{"compound": "PtNi2Cu3", "space_group": "P-6m2", "system": "(11-20) surface, 6.4 Å film", "method": "r2SCAN meta-GGA", "calculated band gap [eV]": 0.0}
{"compound": "Au2PdSn", "space_group": "I-4m2, #119", "system": "(100) slab, d_slab = 8.2 Å", "method": "r2SCAN meta-GGA", "calculated band gap [eV]": 0.0}
{"compound": "Pt2Au", "system": "(0001) thin film, ~14 Å slab cut parallel to {111} of the cubic parent structure, with Ir occupying the outermost Pt sites", "method": "HSE06 hybrid DFT", "calculated band gap [eV]": 0.0}
{"compound": "Ti2CoCu", "space_group": "Fm-3m", "system": "(110) surface, 4.2 Å film", "method": "HSE06 hybrid DFT", "calculated band gap [eV]": 0.0}
{"compound": "Zn3Al", "space_group": "P4/mmm, #123", "method": "HSE06 hybrid DFT", "calculated band gap [eV]": 0.0}
{"compound": "MoRu3Ge4", "space_group": "R3, #146", "method": "HSE06 hybrid DFT", "calculated band gap [eV]": 0.0}
{"compound": "Ti4AuZnC2", "space_group": "P-6m2, #187", "system": "(11-20) slab, d_slab = 6.1 Å", "method": "GGA-PBEsol", "calculated band gap [eV]": 0.0}
{"compound": "aragonite (CaCO3)", "system": "(001) slab, d_slab = 11.9 Å", "method": "MS-PBEl", "calculated band gap [eV]": 4.4}